DFT results

Ag2RuF6 (space group C2/m)
functional: DFT-HSE06
calculated electronic band gap: 2.40 eV